1. Tl2PuO2F4 (C2/m): r²SCAN+U first-neighbor distance r(Pu–O) 1.76 Å, first-neighbor distance r(Pu–F) 2.22 Å, first-neighbor distance r(Tl–F) 2.70 Å
2. Zr3BN (No. 63): r²SCAN first-neighbor distance r(Zr–N) 2.25 Å, first-neighbor distance r(Zr–B) 2.43 Å
3. Y8C3OS3 (No. 166): r²SCAN first-neighbor distance r(Y–C) 2.49 Å, first-neighbor distance r(Y–O) 2.55 Å, first-neighbor distance r(Y–S) 2.77 Å
4. SnPmCsS3 (No. 11): r²SCAN+rVV10 first-neighbor distance r(Sn–S) 2.51 Å, first-neighbor distance r(Pm–S) 2.76 Å, first-neighbor distance r(Cs–S) 3.49 Å